First-principles data

crystal  space group  system  functional  remark  result
NH2/NH-terminated amorphous Si3N4 (4.3 NH2/nm², 4.3 NH/nm²)  -  MoO2Cl2 adsorbed on a full inhibitor layer of benzotriazole (bound by benzotriazole + NH2* → C6H4N3* + NH3; 3.4 per nm²), 1.16 nm² cell  HSE06-D3(BJ)//r2SCAN+rVV10  not checked against measurements; one patch of a glass that a learned potential made; the slab has a lower form  molecular adsorption energy (negative if bound) -0.96 eV
BBB adsorbed on Al/Ir-terminated IrAl(110)  -  -  rev-vdW-DF2  -  net Bader charge on the adsorbate -0.64 e; work function change on adsorption (one adsorbate per 1.02 nm²) -0.04 eV; highest harmonic wavenumber of the adsorbate 1117 cm-1
the reaction CCCHCCHCC* → CCHCCHCC* + C* on Ru(10-15)  -  -  harmonic transition-state theory on RPBE//rev-vdW-DF2  the barrier may be too low, as DFT didn't follow the whole path  log10 of the forward rate constant in s⁻¹ (200 °C) -1.8; log10 of the forward rate constant in s⁻¹ (300 °C) 0.8; log10 of the forward rate constant in s⁻¹ (400 °C) 2.5; log10 of the backward rate constant in s⁻¹ (300 °C, per site at unit coverages) 0.4
gaseous Sb(OEt)  -  name: ethoxoantimony  B2GP-PLYP-D3(BJ)//ωB97X-D3(BJ)  not checked against measurements  vertical ionization energy 7.66 eV; adiabatic ionization energy 7.49 eV; vertical electron affinity 0.95 eV; adiabatic electron affinity 1.08 eV; anion vertical detachment energy 1.13 eV
cleavage of the Al–O bond by HCl in water for the AlF2(H2O)-OAl(OH)2(H2O) cluster model of Al2O3  -  3 further explicit waters, etchant at 1 mol/L, its parts already together, a path on which the metal first binds the new group  ωB97M-V/C-PCM//B3LYP-D4  this method missed its lab check; the metal has fewer neighbors than in many solids, so may react far more easily than its film; the metal may hold too few waters; ωB97M-V's barriers on metals are below measured ones; forms with a further bridge, which can be much lower, were left out  Gibbs energy barrier at 25 °C (largest rise from the reactants or any minimum reached first) 42.8 kJ/mol; log10 of the Eyring rate per bond in s⁻¹ (25 °C, 1 mol/L of preassociated etchant) 5.3
formation of Hhfac* and OH* from hfac* and H2O* on Ir(211)  -  Hhfac: hexafluoroacetylacetone (enol), hfac: hexafluoroacetylacetonate  harmonic transition-state theory on RPBE//rev-vdW-DF2  -  log10 of the forward rate constant in s⁻¹ (200 °C, per site at unit coverages) 4.1; log10 of the forward rate constant in s⁻¹ (300 °C, per site at unit coverages) 5.3; log10 of the forward rate constant in s⁻¹ (400 °C, per site at unit coverages) 6.1; log10 of the backward rate constant in s⁻¹ (300 °C, per site at unit coverages) 6.2
native-oxide model for ruthenium consisting of a disordered RuO2 layer on Ru(0001) with 3.8 OH per square nanometre  -  reaction O-H* + Ru(tmm)(CO)3 → O-Ru(CO)3(tmm·H)* (Ru(tmm)(CO)3 = tricarbonyl(trimethylenemethane)ruthenium) at a full inhibitor layer of acetic acid (bound by AcOH + OH* → C2H3O2* + H2O; 3.8 per nm²), less one molecule per cell,, 1.57 nm² cell  r2SCAN+rVV10  not checked against measurements; one patch of a glass that a learned potential made; other bonds change too; the reference layer relaxed to a lower form  transition-state energy (relative to the separated reactants) 0.49 eV; activation barrier (from the adsorbed state) 1.32 eV; shift of the transition-state energy by the inhibitor (inhibited less uninhibited surface, each at its best site) 0.58 eV; reaction energy (from the separated reactants to the adsorbed products) -0.24 eV
hexagonal silicon carbide  P63mc, #186  nitrogen occupying the silicon site at a single Shockley fault with (3,1) stacking on the (0001) plane, 4H polytype, Zhdanov numbers counted towards the Si face, charge +1  HSE06 on r2SCAN geometries (VASP)  not checked against measurements; uncertain by about 0.005 eV from the potential step across the fault  segregation energy (on the site nearest the fault plane, negative if bound, from the bulk's cubic site, from the side of the polar fault on which the guest's energy is lower) 0.074 eV; segregation energy (on the lowest site near the fault, negative if bound, from the bulk's cubic site, from the side of the polar fault on which the guest's energy is lower) -0.013 eV
non-polar orthorhombic (Pbcn) HfO2 with Sc on 6.25% of the cation sites and F on 3.12% of the anion sites  -  stress-free, one quasi-random Hf30Sc2O62F2 cell  HSE06 on r2SCAN+rVV10 geometries  not checked against measurements  energy relative to the polar Pca21 phase 3.6 meV per formula unit
non-crystalline In-Zn oxide of metal composition In:Zn = 1:3  -  O atom (neighbours Zn at 1.99 Å (which has 4 O), Zn at 2.06 Å (5 O), In at 2.12 Å (5 O), In at 2.18 Å (4 O); 3.13 Å from the defect) at an O vacancy (charge +1; the missing O was bonded to 1 In and 3 Zn; nearest metals In at 1.9 Å, Zn at 2.2 Å, Zn at 2.5 Å, Zn at 2.5 Å and In at 3.3 Å)  DFT (r2SCAN)  a learned potential made the glass; it may ionize in a larger cell; this form is never the stable one in HSE06  net s spin on the atom (in its PAW sphere) 0.008 electrons; net p spin on the atom (in its PAW sphere) 0.041 electrons
gas-phase dissociation W(CO)5(NCMe) → W(CO)5 + MeCN  -  NCMe: acetonitrile  ωB97M-V//ωB97X-D3(BJ)  not checked against measurements  bond dissociation energy at 0 K 1.46 eV
zinc-blende aluminum antimonide  -  Ge(Al), charge +1  hybrid DFT (HSE06)  its small supercell probably lowers the symmetry  distance from Ge to Sb (the 4 nearest Sb) 2.67 Å; stretching force constant between Ge and Sb (the 4 nearest Sb) 5.5 eV/Å²
a-SiO2 (4.1 OH/nm²)  -  C atom (in a molecule with no bond to the surface; bonded to H and 2 O) of intact adsorbed HCOOH, coverage 0.69 per nm²  r2SCAN on r2SCAN+rVV10 geometries  one small patch, and a learned potential made the glass; the surface is metastable, as it has a lower form  Bader charge of C (ground state) 1.64 e
the reaction Ti(NH)Br* → Ti(NH)* + Br* on N/Ti-terminated TiN(100)  -  -  RPBE//rev-vdW-DF2  this method puts whole depositions too far uphill  reaction energy (each species adsorbed separately) 1.36 eV
reactant complex of the gas-phase ligand exchange Rh(acac)(cod) + BH3 → RhH(cod) + BH2OC(CH3)(CHC(CH3)(O))  -  singlet; acac: acetylacetonate, cod: 1,5-cyclooctadiene  ωB97X-D3(BJ)  -  entropy at 298 K and 1 bar relative to the separated reactants -145.9 J/(mol K); C-B distance (additional bond between the two reactants) 1.76 Å; C-B Mayer bond order (additional bond between the two reactants) 0.63; total Hirshfeld charge on the first reactant's atoms 0.41 e
Co(0001) (clean)  -  band of the antisymmetric C-H stretch of CH3 bonded to C (2 modes per cell) at the reacting site after the step EtSH → SEt* + H* (EtSH dissociates at a bond to H), 0.8 nm² cell  rev-vdW-DF2  such values missed their lab check in r2SCAN+rVV10; the product may have lower forms  harmonic wavenumber (intensity-weighted mean) 2996 cm-1
loss of one F atom from adsorbed PF3 to the Ni/Si-terminated NiSi(111) surface, leaving PF2* and F*  -  -  rev-vdW-DF2  not checked against measurements  reaction energy (each species adsorbed separately) -1.10 eV
Ti(CH3CH(CH3)O)4 adsorbed on Si-terminated C54-TiSi2(111)  -  -  optB88-vdW//rev-vdW-DF2  the same calculation in rev-vdW-DF2 missed its lab check  adsorption energy (negative if bound) -2.07 eV; formation energy (against Ti(s), CH4(g), H2O(g) and H2(g)) 1.73 eV
wurtzite ZnO:Na (4.17% of cation sites) with compensating O vacancies (2.08% of O sites)  -  stress-free, one quasi-random Zn46Na2O47 cell  DFT-LDA  the same calculation in r2SCAN+rVV10 missed its lab check  optical permittivity perpendicular to c 5.03; optical permittivity along c 5.04
bare Mo(110) slab  -  reaction RuCpEt(CO)2 → Ru(C5H5)(CO)2* + Et* (RuCpEt(CO)2 = dicarbonyl(cyclopentadienyl)(ethyl)ruthenium), 1.12 nm² cell  rev-vdW-DF2//r2SCAN+rVV10  not checked against measurements  reaction energy (from the separated reactants to the adsorbed products, with the surface annealed) -5.01 eV
wurtzite Al0.83Sc0.17N with 8.33% Lu on the cation sublattice  -  stress-free, one quasi-random Al36Sc8Lu4N48 cell  r2SCAN+rVV10  -  mean Bader charge of Al 2.49 e; mean Bader charge of Lu 1.92 e; mean Bader charge of Sc 1.88 e; mean Bader charge of N -2.34 e
an isolated pair of neutral K and Zn atoms  -  lowest electronic state found, relative to the separate atoms  scalar-relativistic ωB97M-V  not checked against measurements  interaction energy (0.5 Å apart) 1089.7 eV; interaction energy (0.6 Å apart) 579.7 eV; interaction energy (0.7 Å apart) 328.5 eV; interaction energy (0.8 Å apart) 200.6 eV; interaction energy (0.9 Å apart) 129.6 eV; interaction energy (1 Å apart) 86.23 eV
CH3N(CH3)CH2CHCH2 adsorbed on Al-terminated θ-CuAl2(001)  -  -  optB88-vdW//rev-vdW-DF2  the same calculation in rev-vdW-DF2 missed its lab check  adsorption energy (negative if bound) -2.04 eV; formation energy (against CH4(g), NH3(g) and H2(g)) 3.26 eV
gaseous ZrI2  -  name: zirconium diiodide  PBE0-D3(BJ)//ωB97X-D3(BJ)  not checked against measurements; probably a little low, as the bonds to iodine come out too short  vertical electron affinity 1.37 eV